DFT results

With PBEsol, we obtain for HFeO2 [P-1] (at 4 GPa) a lattice parameter a of 3.051 Å, a unit cell dimension b of 3.748 Å, a cell parameter along the c axis of 6.095 Å, a density of 4.373 g/cm^3, a ⟨d_NN⟩ of 1.558 Å and a minimum first-shell coordination distance d_min of H of 1.200 Å. When HFeO2 (phase not stated) at ambient pressure is measured, the density is 4.26 g/cm³.